Calculated properties

With DFT (r2SCAN), we obtain for Al4PdCo3 in #123 (remark: metallic, and in good metals electrons carry most of the heat) a bulk over shear modulus of 1.68, a longitudinal sound speed of 6.86 km/s, a transverse sound speed of 3.95 km/s, a mean sound speed of 4.39 km/s, a Debye temperature of 568 K and a minimum lattice thermal conductivity of 1.6 W/(m K).

Calculations on CuFeZr2 in #123 with DFT (r2SCAN) yield a formation energy of -0.1 eV/atom.

With hybrid DFT (HSE06), we obtain for Sn2InMgSe5 in #36 a calculated band gap with spin-orbit coupling of 0.00 eV.

With DFT (r2SCAN), we obtain for IrRbCs2O6 in #225 an electrons per atom (filled shells, Cs 5p) of 5.9, a band centre from the valence band top (filled shells, Cs 5p) of -6.56 eV, an electrons per atom (filled shells, Rb 4p) of 5.9, a band centre from the valence band top (filled shells, Rb 4p) of -8.80 eV, an electrons per atom (filled shells, Ir 5d) of 5.4 and a band centre from the valence band top (filled shells, Ir 5d) of -6.02 eV.